{"compound": "ordered Ge1.5Si3.5C", "space_group": "P3m1", "system": "neutral Ge vacancy (V_Ge) (next to 4 Si), 48-atom cell", "method": "DFT (LDA)", "DOS near EF (about ±0.4 eV) [states/eV per atom]": 0.174}
{"compound": "NiIn2Te4", "space_group": "I-4", "system": "neutral In vacancy (V_In) (site 2 of 2), 35-atom cell, from the pure elements", "method": "DFT-r2SCAN", "ΔEf [eV]": 1.74}
{"compound": "LiTaCoGa", "space_group": "F-43m", "system": "Nb at the Ta position (Nb_Ta), 1 in 8", "method": "DFT-r2SCAN", "substitution energy E_sub [eV]": -0.14}
{"compound": "GeS2", "space_group": "I-42d", "system": "Mn substituting for Ge, 1 in 10", "method": "DFT-PBEsol", "total magnetic moment per cell [μ_B]": 3, "largest local spin magnetic moment μ_spin [μ_B]": 2.566}
{"compound": "UOs2", "space_group": "P63/mmc", "system": "(10-10) surface, 14.0 Å film", "method": "optPBE-vdW", "electron work function [eV]": 4.10}
{"compound": "Ca3Pd2In3Ge", "space_group": "P-62m", "system": "(10-10) surface, 13.1 Å film", "method": "DFT-r2SCAN", "electron work function [eV]": 3.08}
{"compound": "AgSbS2", "space_group": "Pnma", "method": "DFT-r2SCAN", "heat of formation [eV per atom]": -0.27, "experimental value": "AgSbS2 (phase not stated): formation enthalpy -103 kJ/mol (298 K, EMF)"}
{"compound": "Sr2HfS4", "space_group": "Pbam", "system": "(100) surface, 7.3 Å film", "method": "DFT-PBEsol", "computed minimum direct band gap [eV]": 1.510}
{"compound": "Sr3Pd7Al2", "space_group": "R-3m", "method": "DFT-PBEsol", "stiffness matrix element C33 [GPa]": 172.4, "stiffness matrix element C44 [GPa]": 35.75, "Poisson's ratio (Hill)": 0.312, "aggregate compressional wave velocity VP [km/s]": 4.429, "vt (polycrystal) [km/s]": 2.317, "θD from the mean sound velocity [K]": 289.3}
{"compound": "Y3Pd2Al", "space_group": "P4/mmm", "system": "(110) surface, 4.9 Å film", "method": "MS-B86bl", "remark": "doubtful: it includes the strain energy of another functional's geometry", "surface formation energy [J/m2]": 1.01}
{"compound": "VCrMnGe", "space_group": "F-43m", "method": "DFT-PBEsol", "remark": "doubtful", "lowest optical-branch frequency at the BZ center (negative for an imaginary mode) [1/cm]": 207.9}
{"compound": "MgZn2F6", "space_group": "P-31m", "system": "(10-10) surface, 8.8 Å film", "method": "DFT-r2SCAN", "VBM depth below vacuum [eV]": 8.11}
{"compound": "SrCa2WN4", "space_group": "Pmn21", "system": "neutral N vacancy (V_N) (site 1 of 3), 32-atom cell", "method": "DFT-PBEsol", "total magnetic moment per cell [μ_B]": 1, "largest local spin magnetic moment μ_spin [μ_B]": 0.040}
{"compound": "Au5Ag", "space_group": "Amm2", "system": "neutral H interstitial, 36-atom cell", "method": "DFT-PBEsol", "DOS near EF (about ±0.4 eV) [states/eV per atom]": 0.290}
{"compound": "ordered Mg0.5Hg0.25Zn0.25Se0.5S0.5", "space_group": "C2", "method": "DFT-r2SCAN", "G_Hill [GPa]": 20.41, "E_VRH [GPa]": 54.80, "ω_max(Γ) of the simulation cell [1/cm]": 344.8, "Poisson's ratio (Hill)": 0.343, "aggregate compressional wave velocity VP [km/s]": 4.311, "vt (polycrystal) [km/s]": 2.109}
{"compound": "U2Ir2Sn", "space_group": "P4/mbm", "system": "(100) surface, 7.6 Å film", "method": "PBEsol+SOC", "remark": "doubtful", "DOS near EF (about ±0.2 eV) [states/eV per atom]": 2.166, "largest local spin magnetic moment μ_spin [μ_B]": 1.621, "maximum absolute local orbital moment [μ_B]": 2.080}
{"compound": "BaAlAs2O8", "space_group": "P-3m1", "method": "optB88-vdW", "remark": "doubtful: it includes the strain energy of another functional's geometry", "heat of formation [eV per atom]": -2.03}
{"compound": "α-Co", "space_group": "P63/mmc", "system": "(0001) surface, 13.9 Å film", "method": "DFT-r2SCAN", "DOS near EF (about ±0.2 eV) [states/eV per atom]": 0.722, "electron spin polarization in an energy window around EF [%]": -65.18, "largest local spin magnetic moment μ_spin [μ_B]": 1.958, "M_orb for the most magnetic atomic species [μ_B]": 0.083}
{"compound": "ZnHg2Te3", "space_group": "Cmc21", "method": "PBEsol+D3", "remark": "doubtful: it includes the strain energy of another functional's geometry", "heat of formation [eV per atom]": -0.09}
{"compound": "Hf3Ge2", "space_group": "P4/mbm", "method": "MS1", "remark": "doubtful: it includes the strain energy of another functional's geometry", "heat of formation [eV per atom]": -0.75}
{"compound": "Pd5CdP", "space_group": "P4/mmm", "system": "neutral antisite Pd on the Cd sublattice (Pd_Cd), 28-atom cell", "method": "DFT-PBEsol", "DOS near EF (about ±0.4 eV) [states/eV per atom]": 0.507}
{"compound": "Ni3PtO8", "space_group": "P-3m1", "method": "BEEF-vdW", "heat of formation [eV per atom]": -0.61}
{"compound": "Al2Ga2PAs2Sb", "space_group": "P1", "method": "DFT-r2SCAN", "mean atomic volume [Å³ per atom]": 23.6}
{"compound": "PdAu", "space_group": "Pmma", "system": "neutral Au vacancy, 32-atom cell, Au-rich", "method": "DFT-HSE06", "remark": "doubtful: it includes the strain energy of another functional's geometry", "ΔEf [eV]": 1.61}